DFT results

HSE06 ΔSCF on r2SCAN+rVV10 geometries gives a C atom (in C2H6Al; bonded to 3 H and Al; one of 2 alike) of the adsorbed product of the step O-SiMe3* + AlMe3 → O-AlMe2* + SiMe4 (earlier: SiMe3(NMe2) binds at O-H and loses NMe2 as HNMe2) on low-cristobalite SiO$_{2}$ (101) facet terminated by single silanols at 4.9/nm² (adsorbed at an areal density of 0.61/nm²) (remark: its lab check passed, but had no case like this; the product may have lower forms) a binding energy E$_{b}$ of the carbon 1s level with respect to the vacuum level of the surface without adsorbates (calibrated to one measured line) of 289.12 eV.